formula, space group, case, functional, remark, result
beta′-Mg9Si5, -, "Mg-site Bi (Bi_Mg) (11-fold site), 1 in every 18 substituted", PBEsol, -, substitution energy E_sub 1.1 eV
Ir1 Mo1 Ta1 Ti1, -, "(110)-oriented film, approx. thickness 9 Å, Rh instead of the outermost Ir", HSE06, -, theoretical band gap 0.0 eV
B2 C1 Ni1 Rh1 Y1, I-4m2, "neutral antisite Rh on the Ni sublattice (Rh_Ni), 30-atom simulation cell", HSE06, -, density of states within about 0.4 eV of the Fermi energy 0.170 states/eV per atom
Cu1 Fe4 Rh5(101) surface, P4/mmm, 8.8 Å slab, r²SCAN+rVV10, -, workfunction 4.1 eV
Mn2 Zn5, -, "(001)-oriented film, ~10 Å slab cut parallel to {11-23} of the hexagonal parent structure, with Ni occupying the outermost Mn sites", r²SCAN, -, magnetization M 0.7 μB per atom
La2AsTe, P4/mmm, "(110) surface, 12.5 Å film", HSE03, doubtful, density of states within about 0.2 eV of the Fermi energy 0.308 states/eV per atom
NpOSe, P4/nmm, "Sb substituting for Se, 1 in 8", PBEsol, -, total magnetic moment per cell 23.74 μ_B; highest spin magnetic moment among all atomic sites 2.747 μ_B
3R-AgGaO2, -, "Ag-site Al (Al_Ag), 1 in every 7 substituted", SCAN+rVV10, doubtful: it includes the strain energy of another functional's geometry, substitution energy E_sub -0.9 eV
Al1 Sb1 Te1 Zn1(11-20) surface, R3m, 4.3 Å slab, HSE12, -, electron affinity (EA) 3.1 eV
Cu4 Pd5, I4/mmm, "neutral vacant Pd site (Va_Pd) (next to 6 Cu and 6 Pd), 27-atom simulation cell", BEEF-vdW, -, density of states within about 0.4 eV of the Fermi energy 0.872 states/eV per atom
CdHg4Te5, Imm2, "(100) surface, 6.9 Å film", PET-MAD-S 1.6 (machine-learned potential), "doubtful: the cells may differ in a second way, such as a distortion that only some of them made, so their differences needn't come from the stated change", surface energy per unit area 0.2 J/m^2
ordered PbSe0.75Te0.25, I4/mmm, "neutral vacant Se site (Va_Se) (site 2 of 2), 32-atom supercell, referenced to the pure elements", r²SCAN, -, defect formation energy 2.7 eV